LiAlSi2O6 (C222, no. 21); r²SCAN; computed least direct gap 5.99 eV